Computed values

| compound | space group | case | method | ionisation energy [eV] |
|---|---|---|---|---|
| olivine-type LiScSiO4 | - | (100)-oriented surface, Sc-terminated, with 2 O beneath, from the bulk band edges | HSE06 | 5.5 |
| YCu7O12 | Im-3, No. 204 | (100)-oriented surface, terminated by a half-occupied layer of Cu, with 2 O beneath, from the bulk band edges | r2SCAN | 6.7 |
| CaSeO4 | I41/a | (001) surface, ending in 2 O over CaSe, from the bulk band edges | HSE06 | 9.0 |
| BiCuF6 | R-3, No. 148 | (01-12)-oriented surface, F-terminated, with 2 F beneath, from the bulk band edges | HSE06 | 9.1 |